one-shot HSE06 on r²SCAN+rVV10 orbitals and geometries run on unsupported 8-cation-layer HfO₂ (101) slab cleaved from the centrosymmetric orthorhombic Pbcn phase, orientation given for a 4.9 × 5.7 × 5.2 Å bulk cell, each surface carrying 3 adsorbed H₂O per 41 Å² (remark: the same calculation in r2SCAN+rVV10 missed its lab check; the bare film is only metastable) finished: energy change from the bare film (per H2O taken up, negative if favorable) = -1.429 eV
r²SCAN on r²SCAN+rVV10 geometries run on a free-standing (100) film of 6 cation layers cut from polar orthorhombic (Pca21) Hf0.5Zr0.5O2, polar axis c, Hf and Zr in alternate planes, with 4 H2O taken up on each face per 26 Å² cell (remark: the same calculation in r2SCAN+rVV10 missed its lab check; the bare film is only metastable) finished: energy change from the bare film (per H2O taken up, negative if favorable) = -1.026 eV
LDA on r²SCAN+rVV10 geometries run on unsupported (112) nanosheet comprising 8 cationic layers of t-ZrO₂ (P42/nmc), orientation given for a 3.6 × 3.6 × 5.2 Å bulk cell, each surface carrying 1 adsorbed NH₃ per 37 Å² (remark: not checked against measurements; the bare film is only metastable; it may have no barrier to the lower form; only metastable) finished: energy change from the bare film (per NH3 taken up, negative if favorable) = -1.715 eV